{"formula": "YIn3N4", "sg": "Pm-3m", "case": "O substituting for N (next to 4 In and 2 Y), 1 in 16", "xc": "r2SCAN", "substitution energy E_sub [eV]": -3.1}
{"formula": "Sc₄AlN₅", "sg": "C2/m", "xc": "PET-OMAD-S (machine-learned potential)", "lowest zone-centre optic mode frequency (negative when imaginary) [1/cm]": 192.5}
{"formula": "In₂AlGa₂As₅", "sg": "P1", "xc": "vdW-DF", "cell volume per atom [A^3/atom]": 28}
{"formula": "Zn₃SeTe₂", "sg": "P3m1", "case": "substitutional gallium on the zinc site (Ga(Zn)) (site 5 of 6), 5.56% Ga doping", "xc": "r2SCAN", "a-axis length [Å]": 4.223, "c lattice constant [Å]": 20.86, "average of the 4 shortest interatomic distances from the doping site [Å]": 2.730, "relative change in mean atomic volume [%]": 0.952}
{"formula": "Li₄Ag₂ZnGe", "sg": "R3m", "xc": "PBEsol", "DOS near E_F (about ±0.4 eV) [states/eV per atom]": 0.272}
{"formula": "Hf₂Zr₃S₁₀", "sg": "C2/m", "case": "2D form, 1-layer-thick film", "xc": "r2SCAN+D3(BJ)", "⟨d_NN⟩ [Å]": 2.552, "vertical distance between the top and bottom atoms [Å]": 2.903, "a-axis length [Å]": 3.664, "lattice constant b [Å]": 31.70}
{"formula": "CsKTeCl₆", "sg": "F4̄3m", "xc": "LDA", "computed width of the largest electronic gap close to E_F [eV]": 2.536, "computed electronic gap between occupied and empty levels [eV]": 2.536}
{"formula": "CsCl-type IrAl", "case": "(110) facet, t_film = 10.6 Å", "xc": "PBEsol", "DOS near E_F (about ±0.2 eV) [states/eV per atom]": 0.324}